DFT results

According to LDA (VWN), BaSrNH in Cm (remark: doubtful: it includes the strain energy of another functional's geometry) has an excess enthalpy over a mechanical mixture of P-3m1 Ba2NH and P-3m1 Sr2NH of 4.253 meV atom⁻¹.